Simulation summary

reaction Mo(N(CH3)2)4* → Mo(CH3NCH2)(N(CH3)2)3* + H* on Mo(110) precovered with 4.6 NH per nm², A = 1.75 nm² / RPBE//rev-vdW-DF2 (remark: the reactant is unbound in this method, so this means little) / activation energy from the adsorbed reactant: 0.44 eV
CH3CH* dissociation to CH3C* + H* at the (0001) surface of ruthenium / rev-vdW-DF2 (remark: this method missed its lab check) / activation energy from the adsorbed reactant: 0.01 eV
the reaction CH3NHC* → CH2NHC* + H* on Si-terminated CoSi2(111) / RPBE//rev-vdW-DF2 / activation energy from the adsorbed reactant: 1.78 eV
the reaction CH2CC* → CHCC* + H* on Al-terminated RuAl(100) / r2SCAN+rVV10//rev-vdW-DF2 (remark: the same calculation in rev-vdW-DF2 missed its lab check) / activation energy from the adsorbed reactant: 1.24 eV
scission of C2H5* into C2H4* and H* on Si-terminated MnP-type RhSi(011) (cell axes ordered b < a < c) / r2SCAN+rVV10//rev-vdW-DF2 (remark: the same calculation in rev-vdW-DF2 missed its lab check) / activation energy from the adsorbed reactant: 1.36 eV
the reaction SiFI3* → SiFI2* + I* on Ni/Si-terminated NiSi(111) / optB88-vdW//rev-vdW-DF2 (remark: the same calculation in rev-vdW-DF2 missed its lab check) / activation energy from the adsorbed reactant: 0.14 eV / transition-state energy referenced to the vapor-phase reactant: -0.69 eV
the reaction Al(hfac)(CH3)2* → Al(hfac)(CH3)* + CH3* on Rh(111), hfac: hexafluoroacetylacetonate / optB88-vdW//rev-vdW-DF2 (remark: the same calculation in rev-vdW-DF2 missed its lab check; a bond is so stretched that an adsorbate may be little more than its pieces; the barrier may be far too high, as the path may not begin at the reactant's lowest pose; the path may not begin at the reactant's pose) / activation energy from the adsorbed reactant: 0.28 eV
the reaction Si2Cl6* → 2 SiCl3* on Si-terminated hexagonal MoSi2(10-11) / rev-vdW-DF2 (remark: this method missed its lab check; a lower path, on which other bonds change too, may exist; only an estimate, as no saddle converged) / activation energy from the adsorbed reactant: 1.32 eV / transition-state energy referenced to the vapor-phase reactant: 0.77 eV
the reaction CH3CNCH* → CH2CNCH* + H* on Ir(111) / optB88-vdW//rev-vdW-DF2 (remark: the same calculation in rev-vdW-DF2 missed its lab check) / activation energy from the adsorbed reactant: 0.68 eV
WO(OH)* dissociation to WO2* + H* at the (110) surface of tungsten / r2SCAN+rVV10//rev-vdW-DF2 (remark: the same calculation in rev-vdW-DF2 missed its lab check) / activation energy from the adsorbed reactant: 0.75 eV
the reaction Al(iPr-amd)I* → AlI* + iPr-amd* on Al/Co-terminated CoAl(110), iPr-amd: N,N'-diisopropylacetamidinate / rev-vdW-DF2 (remark: this method missed its lab check; a bond is so stretched that an adsorbate may be little more than its pieces; the program warned about an electronic state; the barrier may be far too high, as the path may not begin at the reactant's lowest pose) / activation energy from the adsorbed reactant: 1.57 eV
the reaction CH3CH2CHC* → CH3CHCHC* + H* on Si-terminated TiSi(210) (axes b < c < a) / r2SCAN+rVV10//rev-vdW-DF2 (remark: the same calculation in rev-vdW-DF2 missed its lab check) / activation energy from the adsorbed reactant: 0.37 eV
elementary step Al(N(CH3)2)2F* → Al(N(CH3)2)F* + N(CH3)2* on the Al termination of γ-TiAl(110) / optB88-vdW//rev-vdW-DF2 (remark: the same calculation in rev-vdW-DF2 missed its lab check) / activation energy from the adsorbed reactant: 0.97 eV / transition-state energy referenced to the vapor-phase reactant: -1.97 eV
SiH2Cl2(a) → SiH2Cl(a) + Cl(a) step on the C49-TiSi2(021) slab terminated by Si (bulk cell with a < c < b) / rev-vdW-DF2 (remark: this method missed its lab check; DFT didn't follow the whole path) / activation energy from the adsorbed reactant: 0.30 eV / transition-state energy referenced to the vapor-phase reactant: -0.02 eV
CH2CHCH2O* dissociation to CH2CHCHO* + H* at the (111) surface of copper / r2SCAN+rVV10//rev-vdW-DF2 (remark: the same calculation in rev-vdW-DF2 missed its lab check) / activation energy from the adsorbed reactant: 0.86 eV
the reaction MoO(NH)* → Mo(NH)* + O* on Mo/N-terminated β-Mo2N(001) / optB88-vdW//rev-vdW-DF2 (remark: the same calculation in rev-vdW-DF2 missed its lab check; the saddle has no imaginary mode on a rigid slab) / activation energy from the adsorbed reactant: 2.06 eV
CHOH* → COH* + H* on Co/Si-terminated CoSi(100) / rev-vdW-DF2 (remark: this method missed its lab check) / activation energy from the adsorbed reactant: 0.73 eV
Hf(NH)Br2* → HfNBr2* + H* on Hf/N-terminated HfN(100) / r2SCAN+rVV10//rev-vdW-DF2 (remark: the same calculation in rev-vdW-DF2 missed its lab check; the program warned about an electronic state; the barrier may be too low, as DFT didn't follow the whole path) / activation energy from the adsorbed reactant: 0.90 eV
reaction Ru(acac)2(CO)* → Ru(acac)2* + CO* on Ru/Si-terminated CsCl-type RuSi(110), acac: acetylacetonate / optB88-vdW//rev-vdW-DF2 (remark: the same calculation in rev-vdW-DF2 missed its lab check) / activation energy from the adsorbed reactant: 1.06 eV
dissociation of adsorbed Al(N(CH3)2)2Cl into adsorbed Al(N(CH3)2)Cl and N(CH3)2 on Al-terminated Al3Ti(110) / r2SCAN+rVV10//rev-vdW-DF2 (remark: the same calculation in rev-vdW-DF2 missed its lab check) / activation energy from the adsorbed reactant: 0.92 eV / transition-state energy referenced to the vapor-phase reactant: -2.09 eV
CCHCHCHCHO* dissociation to CCHCHCHCO* + H* at the (111) surface of nickel / r2SCAN+rVV10//rev-vdW-DF2 (remark: the same calculation in rev-vdW-DF2 missed its lab check) / activation energy from the adsorbed reactant: 0.67 eV
elementary step AlCl2* + * → AlCl* + Cl* on Al3Ta(110) with Al termination / optB88-vdW//rev-vdW-DF2 (remark: the same calculation in rev-vdW-DF2 missed its lab check) / activation energy from the adsorbed reactant: 0.49 eV
reaction AlH(iPr-amd)* → Al(iPr-amd)* + H* on Al-terminated θ-CuAl2(001), iPr-amd: N,N'-diisopropylacetamidinate / r2SCAN+rVV10//rev-vdW-DF2 (remark: the same calculation in rev-vdW-DF2 missed its lab check) / activation energy from the adsorbed reactant: 0.59 eV
SiN(CH3)2(ads) → N(CH3)2(ads) + Si(ads) on Ni-terminated δ-Ni2Si(100) (axes b < a < c) / rev-vdW-DF2 (remark: this method missed its lab check) / activation energy from the adsorbed reactant: 0.84 eV